Relaxed structures from a DFT study of the reaction Hf-O + HBr → Hf-Br + H-O of one molecule with one Hf-O bond in amorphous Hf2Si2O5N2

They can include metastable forms, forms that only their symmetry keeps from distorting, and reference structures, such as a clean host or a free molecule. Many lattices were held, and may come from another functional. Learned potentials proposed many of the starting structures, and made any amorphous part.

A cell of the film with the gas or its products, at a minimum along the reaction's path (1 Br, 1 H, 20 Hf, 20 N, 50 O and 20 Si atoms), relaxed in r2SCAN+rVV10:
112
Lattice="11.4538 0.45 -0.1206 0.4542 11.0337 -0.2322 -0.1188 -0.2239 11.1051" pbc="T T T"
O 10.326 7.388 -0.207
O 4.313 9.852 -0.2
O 1.892 6.798 -0.141
N 7.403 10.018 -0.134
Hf 5.301 0.227 -0.05
Si 10.337 0.789 0.009
N 7.678 6.596 0
N 4.516 6.976 0.329
Si 7.628 4.906 0.49
Hf 3.035 8.371 0.696
O 9.43 1.86 0.842
Hf 10.827 3.909 0.831
Hf 2.242 0.946 0.862
Si 6.126 6.834 0.869
O 0.626 8.617 1.011
O 0.193 0.225 1.104
O 4.168 1.346 1.286
O 2.918 4.29 1.339
O 8.821 4.313 1.431
O 11.548 5.555 1.406
N 6.286 5.226 1.502
Si 7.305 9.485 1.473
Hf 11.203 7.443 1.834
O 6.536 8.101 1.813
N 2.728 10.266 1.846
O 6.203 10.643 1.87
O 6.629 2.601 2.158
O 8.737 9.546 2.168
O 1.737 2.232 2.59
Hf 0.712 9.992 2.591
Hf 8.581 2.324 2.68
O 1.62 7.058 2.727
Si 2.77 3.564 2.751
O 10.519 3.518 2.969
O 4.094 8.448 2.997
Hf 5.459 1.23 3.188
O 4.263 3.085 3.273
Hf 6.005 4.315 3.272
O 10.928 9.094 3.285
Si 3.527 9.995 3.295
N 10.413 0.871 3.599
O 7.573 0.842 3.72
O 10.809 6.494 3.816
O 4.96 5.916 3.873
Hf 9.339 10.288 3.951
N 7.992 3.856 4.096
N 2.091 4.419 4.075
Hf 0.224 1.91 4.19
N 4.054 0.115 4.302
Si 4.463 7.4 4.274
Hf 9.742 4.881 4.415
N 2.108 10.017 4.384
Hf 1.366 6.346 4.511
O 8.138 8.965 4.778
O 5.648 8.14 5.038
O 5.915 2.715 5.17
N 3.028 7.433 5.183
O 1.931 2.223 5.604
N 10.632 3.379 5.585
Si 2.383 3.841 5.626
Si 2.245 8.849 5.703
Si 6.941 8.684 5.801
Hf 2.944 0.419 5.959
O 0.774 8.059 5.983
O 10.258 10.223 5.982
O 8.669 5.325 6.111
Hf 7.865 3.094 6.172
O 3.84 3.924 6.312
O 1.553 5.037 6.44
Si 5.031 2.876 6.546
O 6.5 10.059 6.502
O 7.978 1.152 6.552
O 9.969 7.53 6.678
Si 10.862 8.871 6.723
O 7.385 7.532 6.875
N 2.851 9.858 6.917
O 4.399 1.414 6.952
Si 8.688 6.608 7.147
Si 10.802 3.444 7.286
N 6.248 3.132 7.692
Hf 6.245 0.534 7.94
Hf 9.504 0.533 7.885
N 9.236 3.068 7.892
O 11.221 4.873 7.888
O 0.522 1.986 8.004
Si 1.131 5.271 8.072
Br 4.652 7.068 8.134
O 11.048 9.553 8.192
H 3.581 6.096 8.311
O 0.712 6.77 8.42
N 8.748 5.864 8.674
N 8.417 10.947 8.684
O 5.333 10.5 8.819
Hf 3.391 9.878 8.932
O 2.331 4.743 8.973
Si 8.842 4.182 9.157
O 8.704 8.327 9.272
Si 5.995 3.223 9.45
N 10.666 1.056 9.579
Si 0.701 1.41 9.567
N 2.157 0.583 9.829
O 5.808 1.621 9.832
Si 8.559 9.811 9.914
O 4.732 4.055 9.955
Hf 0.278 7.897 10.021
O 2.015 8.865 9.998
N 7.458 3.781 10.11
Si 8.775 6.896 10.059
O 10.042 4.251 10.225
O 10.012 10.087 10.708
Hf 3.237 5.115 10.821
O 0.807 2.326 10.98

A cell of the film with the gas or its products, at a minimum along the reaction's path (1 Br, 1 H, 20 Hf, 20 N, 50 O and 20 Si atoms), relaxed in r2SCAN+rVV10:
112
Lattice="11.4538 0.45 -0.1206 0.4542 11.0337 -0.2322 -0.1188 -0.2239 11.1051" pbc="T T T"
O 10.309 7.389 -0.169
O 4.322 9.853 -0.171
O 1.912 6.827 -0.137
N 7.414 10.028 -0.094
Hf 5.304 0.229 -0.03
Si 10.36 0.786 0.01
N 7.673 6.597 0.012
N 4.524 6.98 0.398
Si 7.643 4.909 0.497
Hf 3.054 8.373 0.699
Hf 2.245 0.925 0.847
O 9.461 1.871 0.837
Hf 10.862 3.924 0.838
Si 6.131 6.83 0.896
O 0.204 0.201 1.117
O 0.603 8.584 1.057
O 4.173 1.333 1.315
O 2.94 4.324 1.317
O 8.848 4.325 1.428
O 11.564 5.582 1.439
N 6.309 5.217 1.52
Si 7.311 9.477 1.508
Hf 11.153 7.458 1.859
O 6.553 8.086 1.858
N 2.727 10.255 1.87
O 6.199 10.621 1.915
O 6.63 2.585 2.159
O 8.747 9.517 2.205
O 1.734 2.259 2.579
Hf 0.707 9.974 2.596
Hf 8.591 2.307 2.668
Si 2.772 3.59 2.725
O 1.598 7.089 2.836
O 10.522 3.515 2.969
O 4.072 8.443 3.053
Hf 5.452 1.226 3.201
O 4.257 3.097 3.275
Hf 6.012 4.293 3.267
O 10.924 9.085 3.333
Si 3.517 10.005 3.32
N 10.42 0.864 3.597
O 7.587 0.834 3.714
O 4.958 5.904 3.885
O 10.782 6.471 3.85
Hf 9.341 10.29 3.985
N 7.984 3.831 4.095
N 2.094 4.433 4.081
Hf 0.227 1.904 4.178
N 4.034 0.125 4.331
Si 4.535 7.402 4.254
Hf 9.715 4.841 4.432
N 2.097 9.982 4.391
Hf 1.274 6.301 4.537
O 8.154 8.974 4.837
O 5.687 8.121 5.058
O 5.927 2.656 5.17
N 3.104 7.431 5.288
O 1.928 2.24 5.611
N 10.596 3.319 5.579
Si 2.414 3.848 5.631
Si 2.205 8.909 5.735
Si 6.959 8.674 5.86
Hf 2.944 0.453 5.997
O 0.804 8.02 6.017
O 10.306 10.202 5.994
O 8.659 5.299 6.126
Hf 7.889 3.041 6.178
H 3.393 7.039 6.216
O 3.886 3.915 6.284
O 8.012 1.105 6.546
Si 5.058 2.856 6.549
O 1.639 5.057 6.482
O 6.489 10.05 6.535
O 9.979 7.503 6.679
Si 10.867 8.842 6.747
O 7.396 7.506 6.908
N 2.798 9.913 6.935
O 4.402 1.414 6.985
Si 8.697 6.581 7.164
Si 10.798 3.422 7.278
N 6.28 3.095 7.693
O 11.179 4.9 7.76
Hf 9.525 0.505 7.907
N 9.241 3.045 7.905
Hf 6.253 0.523 7.974
O 0.534 1.999 8.015
Si 1.127 5.22 8.119
O 11.051 9.519 8.213
Br 4.202 7.168 8.329
O 0.715 6.726 8.462
N 8.768 5.855 8.698
N 8.428 10.939 8.706
O 5.338 10.511 8.846
Hf 3.429 9.783 8.942
O 2.134 4.527 9.121
Si 8.871 4.17 9.169
O 8.701 8.329 9.294
Si 6.023 3.219 9.454
N 10.696 1.037 9.577
Si 0.737 1.395 9.57
N 2.185 0.558 9.833
O 5.829 1.624 9.858
O 4.76 4.064 9.93
Si 8.566 9.81 9.944
Hf 0.301 7.872 10.046
N 7.485 3.776 10.121
Si 8.769 6.898 10.073
O 1.961 8.948 10.077
O 10.094 4.235 10.214
O 10.018 10.09 10.731
Hf 3.252 5.131 10.75
O 0.813 2.286 11.009

A cell of the film after the reaction (1 Br, 1 H, 20 Hf, 20 N, 50 O and 20 Si atoms), relaxed in r2SCAN+rVV10:
112
Lattice="11.4538 0.45 -0.1206 0.4542 11.0337 -0.2322 -0.1188 -0.2239 11.1051" pbc="T T T"
O 10.335 7.413 -0.209
O 4.314 9.892 -0.164
N 7.415 10.05 -0.12
Hf 5.302 0.256 -0.047
Si 10.351 0.797 -0.007
N 7.708 6.617 0.017
Si 7.639 4.92 0.473
N 4.581 7.067 0.475
Hf 3.052 8.445 0.735
Hf 2.247 0.946 0.819
O 9.435 1.865 0.82
Hf 10.854 3.918 0.813
Si 6.2 6.881 0.938
O 0.621 8.611 1.029
O 0.196 0.234 1.101
O 4.169 1.369 1.287
O 2.993 4.384 1.313
O 8.833 4.311 1.4
O 11.555 5.581 1.379
N 6.299 5.235 1.485
Si 7.343 9.537 1.495
Hf 11.177 7.457 1.845
O 6.654 8.123 1.892
N 2.717 10.305 1.869
O 6.209 10.662 1.885
O 6.628 2.618 2.145
O 8.786 9.636 2.165
O 1.735 2.304 2.531
Hf 0.703 10.004 2.599
Hf 8.584 2.34 2.655
Si 2.787 3.618 2.701
O 1.613 7.077 2.712
O 10.522 3.541 2.948
O 4.104 8.492 2.994
Hf 5.45 1.257 3.187
O 4.264 3.117 3.258
Hf 6.011 4.333 3.261
O 10.931 9.108 3.319
Si 3.521 10.03 3.314
N 10.419 0.894 3.592
O 7.577 0.88 3.726
O 10.81 6.501 3.811
O 4.977 5.947 3.852
N 2.121 4.463 4.048
Hf 9.34 10.326 3.978
N 7.994 3.877 4.077
Hf 0.235 1.932 4.154
N 4.046 0.152 4.316
Si 4.472 7.427 4.263
Hf 9.744 4.89 4.408
N 2.101 10.032 4.395
Hf 1.377 6.381 4.494
O 8.138 8.988 4.783
O 5.647 8.166 5.036
O 5.911 2.723 5.138
N 3.033 7.457 5.161
O 1.933 2.253 5.573
N 10.629 3.37 5.563
Si 2.409 3.857 5.581
Si 2.254 8.863 5.716
Si 6.942 8.683 5.81
Hf 2.927 0.444 5.973
O 0.789 8.053 6.002
O 10.28 10.23 5.991
Hf 7.882 3.084 6.146
O 8.685 5.318 6.112
O 3.834 3.913 6.35
O 1.591 5.045 6.429
O 8 1.146 6.527
Si 5.05 2.871 6.522
O 6.518 10.062 6.516
O 9.983 7.525 6.682
Si 10.868 8.872 6.723
O 4.41 1.422 6.949
O 7.386 7.51 6.855
N 2.83 9.898 6.918
Si 8.691 6.607 7.142
Si 10.799 3.436 7.263
N 6.272 3.132 7.657
O 11.197 4.892 7.826
Hf 6.24 0.532 7.947
Hf 9.508 0.54 7.885
N 9.237 3.068 7.88
O 0.539 2.008 7.99
Si 1.101 5.278 8.009
O 11.057 9.528 8.2
Br 4.178 7.169 8.389
O 0.754 6.735 8.482
H 3.017 4.131 8.578
N 8.76 5.876 8.676
N 8.421 10.968 8.691
O 5.343 10.517 8.833
Hf 3.442 9.766 8.914
O 2.229 4.548 8.98
Si 8.842 4.191 9.142
O 8.69 8.344 9.27
Si 5.987 3.247 9.404
Si 0.735 1.389 9.544
N 10.686 1.054 9.559
N 2.186 0.563 9.802
O 5.794 1.659 9.826
O 4.662 4.075 9.784
Si 8.562 9.826 9.916
Hf 0.295 7.935 10.038
N 7.435 3.817 10.084
Si 8.786 6.917 10.054
O 1.962 8.981 10.086
O 10.048 4.239 10.205
O 10.028 10.091 10.693
Hf 3.377 5.285 10.854
O 1.859 6.604 10.937
O 0.821 2.319 10.957

A cell of the film with the gas or its products, at a minimum along the reaction's path (1 Br, 1 H, 20 Hf, 20 N, 50 O and 20 Si atoms), relaxed in r2SCAN+rVV10:
112
Lattice="11.173 -0.1768 -0.0694 -0.1798 10.9036 -0.0753 -0.0705 -0.0753 11.4822" pbc="T T T"
Si 7.136 10.214 -0.099
O 7.713 0.883 0.129
O 3.349 8.693 0.303
H 10.155 2.01 0.431
O 4.846 5.014 0.467
O 9.625 6.148 0.482
N 5.759 7.547 0.601
Hf 9.818 8.276 0.704
O 4.188 0.269 1.006
O 0.7 4.659 0.969
N 6.612 3.312 1.051
Hf 3.806 6.701 1.116
O 10.349 10.153 1.11
Si 7.475 1.931 1.391
O 6.902 9.859 1.537
O 1.418 1.421 1.789
Si 6.711 8.217 1.8
O 9.018 2.164 1.957
O 0.062 7.6 2.043
O 8.268 7.722 2.032
Si 0.404 0.187 2.193
O 3.189 4.941 2.19
Hf 1.872 3.476 2.312
Hf 10.507 5.46 2.342
O 3.648 2.419 2.506
Hf 5.042 3.95 2.454
O 6.634 1.327 2.649
Hf 3.22 0.454 2.745
O 5.804 5.734 2.911
N 3.215 7.55 2.926
N 1.294 10.075 2.915
O 8.738 5.175 3.044
N 11.027 3.559 3.197
Si 9.967 2.259 3.272
O 10.749 0.761 3.373
N 6.211 8.271 3.442
Hf 1.346 8.04 3.609
N 4.315 9.989 3.659
Hf 6.358 10.623 3.656
Hf 7.407 6.396 3.825
Si 4.502 8.235 3.753
O 2.194 3.681 4.343
O 5.401 3.611 4.403
N 0.119 6.376 4.547
O 8.088 10.695 4.524
O 10.747 8.735 4.611
O 9.273 2.268 4.742
N 2.683 0.865 4.862
Hf 0.612 10.707 4.966
O 8.765 7.032 5.289
Si 2.307 2.407 5.371
Hf 0.13 4.308 5.374
Si 10.343 7.389 5.433
O 4.335 7.885 5.357
O 1.97 9.209 5.393
O 5.683 0.741 5.525
Si 8.99 0.837 5.6
Hf 3.78 10.145 5.656
Si 5.663 4.402 5.752
N 6.758 5.726 5.777
O 0.758 2.415 5.876
N 10.363 0.073 6.212
O 4.328 5.329 6.325
O 3.221 2.937 6.601
O 1.7 5.129 6.628
O 7.952 1.386 6.704
Si 6.339 1.55 6.822
O 5.437 9.366 6.827
N 5.905 3.238 6.996
Si 3.133 4.48 7.036
N 10.159 4.713 6.976
Hf 5.542 7.294 6.976
Hf 8.41 5.946 7.186
N 10.311 7.444 7.213
O 3.506 0.015 7.574
Si 10.682 0.373 7.829
O 7.526 7.812 7.881
Hf 0.571 6.178 7.975
O 10.381 1.913 8.073
O 1.076 0.288 8.346
O 6.005 0.865 8.256
O 7.955 4.06 8.341
O 6.127 5.72 8.39
Si 6.311 4.065 8.45
O 1.868 7.569 8.536
O 3.284 4.554 8.629
Hf 4.921 10.085 8.609
O 9.599 10.292 8.66
Hf 9.939 3.579 8.846
Si 2.588 0.47 8.857
O 4.913 7.917 8.851
Hf 9.33 8.402 8.866
O 3.083 1.945 9.281
O 8.952 6.281 9.414
N 0.39 4.953 9.596
Si 3.621 3.404 9.75
N 5.399 3.521 9.838
N 2.967 10.197 9.883
Hf 6.381 7.471 10.195
Hf 1.773 8.219 10.34
O 10.875 8.196 10.395
N 5.585 9.856 10.59
O 9.076 3.815 10.681
Br 10.969 1.595 10.821
Si 8.752 5.36 10.77
N 8.047 8.801 10.762
O 7.096 5.461 10.91
O 2.578 3.756 10.968
Si 1.386 4.965 10.992
N 2.164 6.444 11.243
Si 6.031 4.202 11.291
Si 3.984 10.001 11.276

A cell of the film with the gas or its products, at a minimum along the reaction's path (1 Br, 1 H, 20 Hf, 20 N, 50 O and 20 Si atoms), relaxed in r2SCAN+rVV10:
112
Lattice="11.173 -0.1768 -0.0694 -0.1798 10.9036 -0.0753 -0.0705 -0.0753 11.4822" pbc="T T T"
Si 7.132 10.207 -0.083
O 7.76 0.877 0.147
O 3.35 8.699 0.308
O 4.834 5.015 0.473
O 9.614 6.136 0.497
N 5.763 7.551 0.603
Hf 9.817 8.269 0.721
O 4.147 0.283 1.007
O 0.703 4.676 0.974
N 6.595 3.304 1.053
Hf 3.808 6.71 1.125
O 10.341 10.136 1.151
Si 7.449 1.925 1.419
O 6.912 9.856 1.55
O 1.441 1.421 1.813
Si 6.71 8.216 1.811
O 8.265 7.715 2.048
O 8.929 2.163 2.072
O 0.064 7.599 2.052
Si 0.4 0.201 2.211
O 3.187 4.95 2.206
Hf 1.867 3.485 2.321
Hf 10.502 5.461 2.355
O 3.645 2.432 2.531
Hf 5.037 3.956 2.463
O 6.525 1.296 2.61
Hf 3.222 0.467 2.764
O 5.799 5.747 2.913
N 3.212 7.561 2.935
N 1.288 10.086 2.94
O 8.736 5.175 3.071
N 11.031 3.569 3.185
Si 9.964 2.276 3.286
O 10.754 0.784 3.391
N 6.21 8.28 3.455
Hf 1.341 8.049 3.62
N 4.313 9.995 3.676
Hf 6.356 10.631 3.672
Hf 7.402 6.397 3.837
Si 4.498 8.243 3.765
O 5.41 3.624 4.413
O 2.17 3.673 4.356
O 8.286 -0.079 4.56
N 0.11 6.376 4.561
O 10.742 8.741 4.629
O 9.371 2.35 4.811
N 2.678 0.867 4.886
Hf 0.607 10.711 4.992
O 8.757 7.045 5.3
Si 2.306 2.409 5.395
Hf 0.101 4.281 5.376
Si 10.339 7.388 5.441
O 4.33 7.891 5.37
O 1.965 9.212 5.415
O 5.687 0.747 5.54
Si 9.01 0.903 5.622
Hf 3.775 10.148 5.67
Si 5.655 4.415 5.766
N 6.749 5.739 5.795
O 0.769 2.421 5.934
N 10.349 0.09 6.238
O 4.319 5.341 6.336
O 3.238 2.946 6.606
O 1.689 5.122 6.627
O 7.952 1.445 6.705
Si 6.338 1.569 6.832
O 5.441 9.37 6.839
N 5.892 3.252 7.01
Si 3.124 4.486 7.043
N 10.147 4.722 6.983
Hf 5.53 7.301 6.99
Hf 8.404 5.961 7.194
N 10.307 7.445 7.224
O 3.533 0.034 7.586
Si 10.686 0.375 7.855
O 7.525 7.815 7.901
Hf 0.578 6.185 7.971
O 10.332 1.894 8.157
O 1.096 0.281 8.284
O 6.03 0.873 8.267
O 7.938 4.085 8.348
O 6.098 5.734 8.418
Si 6.295 4.079 8.463
O 1.871 7.574 8.538
O 3.266 4.558 8.638
Hf 4.933 10.099 8.621
O 9.626 10.287 8.703
Hf 9.932 3.609 8.83
Si 2.586 0.471 8.854
O 4.92 7.936 8.87
Hf 9.336 8.396 8.886
O 3.069 1.946 9.289
O 8.935 6.286 9.436
N 0.387 4.965 9.598
Si 3.605 3.404 9.755
N 5.382 3.521 9.845
N 2.96 10.198 9.882
Hf 6.391 7.455 10.195
Hf 1.776 8.222 10.344
O 10.876 8.188 10.413
N 5.578 9.892 10.61
O 9.08 3.805 10.669
Si 8.746 5.347 10.783
N 8.045 8.804 10.769
H 9.575 1.162 10.901
O 7.09 5.446 10.92
Br 10.963 1.547 10.952
O 2.552 3.744 10.973
Si 1.381 4.978 10.997
N 2.176 6.447 11.243
Si 6.014 4.196 11.298
Si 3.972 10.014 11.282

A cell of the film with the gas or its products, at a minimum along the reaction's path (1 Br, 1 H, 20 Hf, 20 N, 50 O and 20 Si atoms), relaxed in r2SCAN+rVV10:
112
Lattice="11.173 -0.1768 -0.0694 -0.1798 10.9036 -0.0753 -0.0705 -0.0753 11.4822" pbc="T T T"
H 9.798 3.427 -0.073
Si 7.135 10.21 -0.091
O 7.664 0.888 0.142
O 3.345 8.679 0.288
O 4.839 5.028 0.482
O 9.636 6.141 0.512
N 5.763 7.535 0.623
Hf 9.836 8.285 0.723
O 4.185 0.258 0.977
O 0.684 4.687 0.98
N 6.59 3.315 1.066
Hf 3.79 6.7 1.119
O 10.355 10.153 1.096
Si 7.415 1.912 1.419
O 6.91 9.851 1.544
O 1.446 1.407 1.773
Si 6.723 8.211 1.815
O 8.282 7.72 2.041
O 8.907 2.161 2.059
O 0.073 7.609 2.058
Si 0.408 0.199 2.17
O 3.174 4.935 2.192
Hf 1.856 3.459 2.283
Hf 10.524 5.474 2.413
O 3.643 2.414 2.499
Hf 5.024 3.948 2.475
O 6.497 1.303 2.623
Hf 3.232 0.446 2.727
O 5.797 5.726 2.944
N 3.217 7.545 2.932
N 1.288 10.078 2.915
O 8.739 5.17 3.056
N 11.028 3.547 3.176
Si 9.957 2.254 3.266
O 10.754 0.768 3.354
N 6.227 8.264 3.458
Hf 1.352 8.047 3.621
N 4.322 9.97 3.654
Hf 6.357 10.62 3.659
Hf 7.406 6.385 3.842
Si 4.512 8.219 3.758
O 2.179 3.659 4.326
O 5.381 3.598 4.429
O 8.299 -0.089 4.513
N 0.1 6.337 4.558
O 10.769 8.708 4.634
N 2.726 0.849 4.845
O 9.394 2.321 4.807
Hf 0.627 10.716 4.961
Si 2.348 2.389 5.348
O 8.759 7.02 5.317
Hf 0.094 4.215 5.38
Si 10.343 7.364 5.448
O 4.345 7.861 5.362
O 1.982 9.211 5.393
O 5.7 0.722 5.535
Si 9.031 0.858 5.6
Hf 3.789 10.141 5.648
Si 5.668 4.387 5.776
N 6.766 5.706 5.784
O 0.798 2.335 5.854
N 10.352 0.005 6.193
O 4.335 5.318 6.361
O 3.254 2.929 6.581
O 1.674 5.071 6.625
O 7.97 1.383 6.689
Si 6.363 1.532 6.828
O 5.462 9.342 6.824
N 5.951 3.224 7.014
Si 3.122 4.463 7.039
N 10.138 4.652 7.006
Hf 5.548 7.272 6.978
Hf 8.409 5.921 7.215
N 10.299 7.395 7.231
O 3.554 0.026 7.57
Si 10.711 0.344 7.8
O 10.368 1.892 7.912
O 7.536 7.797 7.918
Hf 0.549 6.127 7.98
O 1.122 0.263 8.227
O 6.049 0.843 8.266
O 6.217 5.681 8.371
Si 6.336 4.022 8.488
O 7.978 3.955 8.532
O 1.849 7.526 8.523
O 3.252 4.536 8.634
Hf 4.939 10.071 8.594
O 9.648 10.273 8.659
Si 2.595 0.465 8.839
Hf 9.977 3.471 8.848
O 4.905 7.882 8.845
Hf 9.337 8.397 8.883
O 3.099 1.932 9.276
O 8.979 6.237 9.427
N 0.349 4.937 9.625
Si 3.602 3.393 9.759
N 5.376 3.524 9.854
N 2.97 10.175 9.855
Hf 6.366 7.499 10.215
Hf 1.77 8.2 10.318
O 10.874 8.174 10.404
N 5.591 9.811 10.585
Br 11.006 1.701 10.753
O 9.057 3.798 10.828
Si 8.745 5.41 10.805
N 8.053 8.797 10.769
O 7.103 5.44 10.917
O 2.577 3.754 10.985
Si 1.376 4.955 10.999
N 2.159 6.435 11.234
Si 6.006 4.199 11.309
Si 3.977 9.983 11.256

A cell of the film after the reaction (1 Br, 1 H, 20 Hf, 20 N, 50 O and 20 Si atoms), relaxed in r2SCAN+rVV10:
112
Lattice="10.8604 -0.0117 -0.0561 -0.0153 11.3344 -0.1012 -0.0542 -0.1021 10.9051" pbc="T T T"
Hf 2.65 6.937 -0.023
Hf 5.565 2.87 0.105
N 9.365 4.745 0.1
O 7.327 9.647 0.094
Si 5.857 10.566 0.125
O 3.459 3.258 0.232
Hf 9.519 10.955 0.334
O 7.542 6.936 0.548
O 1.024 5.849 0.66
Hf 10.479 3.177 0.854
Si 0.045 7.157 0.954
Hf 5.571 5.975 1.095
Si 8.6 5.752 1.175
O 9.989 1.277 1.433
O 1.221 8.232 1.402
O 7.12 2.574 1.501
O 1.375 2.537 1.764
N 5.678 10.408 1.795
O 4.381 1.326 1.889
O 3.605 6.476 1.885
N 5.089 4.12 2.019
N 9.708 6.801 2.035
O 9.095 9.879 2.001
O 7.488 5.094 2.208
Hf 7.181 9.167 2.238
Hf 3.267 2.977 2.272
Si 6.622 3.678 2.554
O 3.167 10.244 2.6
Si 4.441 11.237 2.579
O 10.175 3.744 2.765
O 6.171 7.425 2.829
O 0.568 10.723 3.075
Hf 1.724 9.036 3.202
Hf 0.602 1.36 3.273
O 2.7 4.495 3.449
Si 3.153 6.014 3.416
Si 9.815 7.196 3.705
O 2.619 1.511 3.858
O 1.968 7.032 3.872
O 7.306 10.282 3.892
O 8.29 7.908 3.98
Hf 9.512 10.262 4.052
O 6.576 3.48 4.159
N 10.759 8.511 4.231
O 4.787 0.259 4.309
Si 10.292 4.212 4.312
Si 6.829 7.195 4.323
N 9.876 0.966 4.417
O 4.367 6.334 4.482
N 10.278 5.865 4.63
O 0.755 3.296 4.862
O 7.289 5.797 4.904
O 3.455 8.798 5.066
N 9.021 3.541 5.235
Si 3.517 1.044 5.256
Si 7.459 4.242 5.314
O 5.971 8.057 5.427
Si 8.963 1.841 5.483
O 7.372 1.486 5.557
Si 4.399 7.522 5.617
Hf 6.51 11.109 5.676
O 2.485 11.182 5.704
O 3.268 2.661 5.895
Hf 0.864 6.921 5.862
O 8.616 10.529 5.896
Si 1.848 3.586 6.085
N 2.104 5.258 6.24
Si 2.775 9.68 6.371
O 4.817 1.004 6.512
N 1.455 8.698 6.777
N 6.915 4.046 6.881
O 9.559 1.515 7.071
Br 8.838 8.057 7.115
N 4.027 6.983 7.17
Hf 5.258 2.862 7.325
N 4.056 9.83 7.454
N 1.207 3 7.562
Si 3.075 5.659 7.603
O 0.243 6.563 7.836
Hf 8.964 10.768 7.817
N 6.935 -0.021 7.917
O 3.988 4.299 7.859
Si 10.559 2.49 7.997
O 0.271 10.62 8.135
O 9.525 3.781 8.334
Si 7.82 4 8.338
H 7.033 6.039 8.441
Hf 0.477 8.499 8.624
O 7.834 5.611 8.819
O 6.461 7.903 8.767
Hf 4.541 8.273 8.838
Hf 4.326 0.04 8.867
O 4.388 2.183 8.995
N 6.95 2.712 9.038
N 2.312 5.51 9.21
O 2.418 0.651 9.295
Si 7.129 1.034 9.268
O 10.794 1.525 9.302
Hf 2.603 3.359 9.326
Si 0.894 0.208 9.449
Hf -0.022 5.352 9.547
O 9.322 9.531 9.483
O 2.235 8.287 9.568
O 8.601 0.593 9.828
Hf 8.101 7.911 9.783
N 4.565 9.874 10.099
N 10.25 7.267 10.215
O 0.799 3.594 10.254
N 5.974 0.68 10.442
O 5.828 4.664 10.503
O 4.539 7.002 10.554
O 0.507 10.754 10.712

A cell of the film after the reaction (1 Br, 1 H, 20 Hf, 20 N, 50 O and 20 Si atoms), relaxed in r2SCAN+rVV10:
112
Lattice="11.4538 0.45 -0.1206 0.4542 11.0337 -0.2322 -0.1188 -0.2239 11.1051" pbc="T T T"
Si 10.437 0.761 -0.086
O 0.884 2.544 -0.059
N 7.695 6.545 -0.132
O 2.005 6.832 -0.075
O 4.265 10.003 -0.089
N 7.538 10.262 -0.086
Hf 5.324 0.314 0.078
H 10.666 6.494 0.09
N 4.601 7.06 0.075
Si 7.582 4.867 0.348
O 9.593 1.897 0.733
Hf 10.754 3.96 0.744
Si 6.179 6.89 0.681
Hf 3.161 8.357 0.728
Hf 2.268 0.896 0.894
O 0.258 0.097 1.025
O 11.135 5.846 1.181
O 0.382 8.474 1.152
O 8.734 4.208 1.294
N 6.2 5.238 1.296
O 4.155 1.402 1.364
O 2.963 4.348 1.369
O 6.565 8.216 1.545
Si 7.408 9.612 1.484
N 2.701 10.237 1.908
O 6.217 10.675 1.902
O 6.641 2.585 2.029
O 8.765 9.679 2.314
Hf 11.132 7.511 2.368
Hf 8.596 2.318 2.55
O 1.858 2.219 2.59
Hf 0.704 9.971 2.589
Si 2.897 3.541 2.755
O 10.605 3.616 2.862
O 1.643 7.029 2.903
O 4.113 8.405 2.933
Hf 6.134 4.37 3.105
Br 8.494 6.833 3.133
Hf 5.52 1.265 3.255
O 4.417 3.147 3.262
Si 3.543 9.954 3.325
N 10.506 0.94 3.52
O 10.945 9.193 3.536
O 7.598 0.905 3.623
O 5.046 5.914 3.793
N 8.039 3.741 4.013
Hf 0.289 1.988 4.123
N 2.233 4.306 4.138
Hf 9.412 10.526 4.142
O 11.176 6.372 4.173
Si 4.612 7.407 4.218
N 4.071 0.094 4.3
Hf 9.764 4.91 4.344
N 2.177 9.905 4.454
Hf 1.673 6.233 4.677
O 5.889 8.205 4.738
O 8.248 9.276 5.054
O 6.012 2.402 5.153
N 3.298 7.432 5.291
N 10.691 3.365 5.524
O 1.974 2.129 5.63
Si 2.514 3.705 5.683
Si 6.965 8.72 5.802
Si 2.368 8.77 5.784
Hf 2.941 0.326 5.962
Hf 8.001 2.945 6.011
O 8.674 5.227 6.026
O 10.572 10.167 6.042
O 8.547 1.063 6.088
O 0.95 7.893 6.081
O 4.014 3.77 6.265
Si 5.14 2.664 6.506
O 1.785 4.898 6.577
O 6.316 9.968 6.582
O 7.362 7.449 6.742
O 9.987 7.489 6.658
Si 10.999 8.747 6.765
O 4.39 1.289 6.999
Si 8.681 6.544 6.997
N 2.904 9.796 7.015
Si 10.835 3.476 7.215
N 6.369 2.856 7.637
O 11.171 4.968 7.744
Hf 9.621 0.486 7.809
N 9.277 3.009 7.801
O 0.603 2.142 8.032
Hf 6.113 0.4 8.065
Si 1.173 5.17 8.149
O 11.098 9.37 8.27
N 8.635 5.804 8.517
O 0.916 6.71 8.481
N 8.45 10.952 8.539
Si 8.818 4.136 9.023
Hf 3.352 9.971 9.027
O 5.346 10.407 8.974
O 2.115 4.494 9.237
O 8.5 8.364 9.238
Si 6.005 3.165 9.345
N 10.791 1.022 9.482
Si 0.754 1.505 9.562
O 4.752 4.075 9.742
N 2.228 0.708 9.833
Si 8.658 6.874 9.83
Si 8.579 9.871 9.844
O 5.742 1.613 9.867
N 7.455 3.729 9.992
O 10.027 4.224 10.094
Hf 0.384 7.828 10.084
O 2.024 8.951 10.135
O 10.2 7.004 10.479
O 10.06 10.083 10.595
Hf 3.311 5.082 10.779
